Simulation summary

When the Sb_{Ga} (q = 0) defect (site 2 of 2) in In₂Ga₃As₄Sb in I-4m2 (30 atoms per supercell, pure elements as reference) is calculated with HSE06 (remark: doubtful: it includes the strain energy of another functional's geometry), the E_f is 2.6 eV.

When the Hᵢ (q = 0) defect in IrSn₄ in C2/m (Ir-rich environment, 30 atoms per supercell) is calculated with r2SCAN, the E_f is 0.6 eV.

We ran PBEsol on the V_{Ag} (q = 0) defect (site 5 of 7) in Ag₇Al₃ in P1 (Al-rich environment, 30 atoms per supercell) and found that its E_f is 0.8 eV.

When a neutral H interstitial in PtNi4 in I4/m (30-atom cell, Ni-rich) is calculated with PBEsol, the E_f is 0.0 eV.

When a neutral Te vacancy (site 2 of 3) in Cd4SeTe3 in Pc (32-atom cell, from the pure elements) is calculated with SevenNet-l3i5+D3(BJ) (machine-learned potential), the E_f is 2.2 eV.

We ran MACE-MPA-0 (machine-learned potential) on the Te_{In} (q = 0) defect in CuInTe₂ in R3m (28 atoms per supercell, pure elements as reference) and found that its E_f is 1.3 eV.

When the Fe_{Pt} (q = 0) defect in Fe₄RhPt in F-43m (24 atoms per supercell, pure elements as reference) is calculated with PET-OMat-S (machine-learned potential), the E_f is 0.8 eV.

When the V_{O} (q = 0) defect in CaRh₃O₄ in Pm-3n (32 atoms per supercell, pure elements as reference) is calculated with LDA (remark: doubtful: it includes the strain energy of another functional's geometry), the E_f is 4.5 eV.